transition-state theory on RPBE with r2SCAN+rVV10's prefactor predicts that a single Ru adatom on Cu(100) with Ir in a quarter of its top layer (remark: not checked against measurements; the adatom is metastable, as it's lower once it enters or rearranges the surface; the added element's arrangement is assumed) has a k_hop per path along the easiest direction (T = 25 °C) of 1.4e-06 s⁻¹, a k_hop per path along the easiest direction (T = 100 °C) of 0.0071 s⁻¹, a k_hop per path along the easiest direction (T = 250 °C) of 120 s⁻¹ and a k_hop per path along the easiest direction (T = 400 °C) of 27000 s⁻¹.
transition-state theory on RPBE with r2SCAN+rVV10's prefactor gives an isolated Cu adatom on one Ag layer pseudomorphic with Ru(0001) (remark: not checked against measurements; the added element's arrangement is assumed; only a scale, as the barrier is under 3 kT) a k_hop per path along the easiest direction (T = 25 °C) of 5.9e+11 s⁻¹, a k_hop per path along the easiest direction (T = 100 °C) of 7.5e+11 s⁻¹, a k_hop per path along the easiest direction (T = 250 °C) of 9.7e+11 s⁻¹ and a k_hop per path along the easiest direction (T = 400 °C) of 1.1e+12 s⁻¹.
transition-state theory on r2SCAN+rVV10 predicts that a single Ru adatom on Mo(110) with Pb in a quarter of its top layer (remark: not checked against measurements; the adatom is metastable, as it's lower once it enters or rearranges the surface; the added element's arrangement is assumed) has a k_hop per path along the easiest direction (T = 25 °C) of 7.4e-11 s⁻¹, a k_hop per path along the easiest direction (T = 100 °C) of 2.2e-06 s⁻¹, a k_hop per path along the easiest direction (T = 250 °C) of 0.26 s⁻¹ and a k_hop per path along the easiest direction (T = 400 °C) of 170 s⁻¹.
transition-state theory on r2SCAN+rVV10 predicts that a single Mo adatom on one layer of pseudomorphic Nb on W(110) (remark: not checked against measurements; the added element's arrangement is assumed) has a k_hop per path along the easiest direction (T = 25 °C) of 1.1e+07 s⁻¹, a k_hop per path along the easiest direction (T = 100 °C) of 1.3e+08 s⁻¹, a k_hop per path along the easiest direction (T = 250 °C) of 2e+09 s⁻¹ and a k_hop per path along the easiest direction (T = 400 °C) of 9.2e+09 s⁻¹.
transition-state theory on RPBE gives a single Rh adatom on two layers of pseudomorphic Cu on Rh(111) (remark: not checked against measurements; the added element's arrangement is assumed; the prefactor is assumed, and may be tenfold off; only a scale, as the barrier is under 3 kT) a k_hop per path along the easiest direction (T = 25 °C) of 1.1e+12 s⁻¹, a k_hop per path along the easiest direction (T = 100 °C) of 1.9e+12 s⁻¹, a k_hop per path along the easiest direction (T = 250 °C) of 4e+12 s⁻¹ and a k_hop per path along the easiest direction (T = 400 °C) of 6.5e+12 s⁻¹.
transition-state theory on r2SCAN+rVV10 with RPBE's prefactor gives an isolated Cu adatom on 2 ML of pseudomorphic Ni on Co(0001) (remark: not checked against measurements; the added element's arrangement is assumed; only a scale, as the barrier is under 3 kT) a k_hop per path along the easiest direction (T = 100 °C) of 1.3e+11 s⁻¹, a k_hop per path along the easiest direction (T = 250 °C) of 2.7e+11 s⁻¹ and a k_hop per path along the easiest direction (T = 400 °C) of 4.1e+11 s⁻¹.